DFT results

| crystal | space group | theory | D(E) averaged from about 0.4 eV below to about 0.4 eV above EF [states/eV per atom] |
|---|---|---|---|
| Rh₄NiAuZn₆ | No. 139 | PBEsol | 0.460 |